Calculated properties

Q: What does PET-OMat-S (machine-learned potential) give for Cu$_{2}$AgNi (P2/m, No. 10)?
A: The cell volume per atom is 13.0 Å³ per atom.

Q: What does PBEsol give for Zr$_{2}$TaN$_{3}$ (I4/mmm, No. 139) (+1.5% uniaxial deformation along [100]) (remark: doubtful)?
A: The E$_{strained}$ − E$_{unstrained}$ is 1.962 meV atom⁻¹.